r2SCAN meta-GGA run on tellurium-doped 4H-SiC (P6_3mc) containing 3.0×10²¹ cm⁻³ of substitutional Te_Si (6.25% of that sublattice), periodic array of neutral dopants, site beside 4 C (quasi-cubic), at the undoped r2SCAN lattice, site symmetry m (remark: not checked against measurements) finished: mean nearest-neighbor distance of Te = 2.113 Å, shortest nearest-neighbor distance of Te = 2.074 Å, longest nearest-neighbor distance of Te = 2.199 Å, displacement of Te from the lattice site = 0.38 Å, mean nearest-neighbor distance of the replaced atom in the undoped host = 1.885 Å, mean linear lattice strain if the cell were freed = 1.154 %
r2SCAN meta-GGA run on GaAs (F-43m) with Te on 3.12% of the As sites (6.9×10²⁰ cm⁻³), periodic array of neutral dopants, at the undoped r2SCAN lattice, site symmetry -43m (remark: not checked against measurements) finished: mean nearest-neighbor distance of Te = 2.677 Å, displacement of Te from the lattice site = 0.00 Å, mean nearest-neighbor distance of the replaced atom in the undoped host = 2.454 Å